DFT results

formula  symmetry  functional  E_f [eV/atom]
orthorhombic ZnHg₂MgS₄  Pmn2₁  r²SCAN  -0.75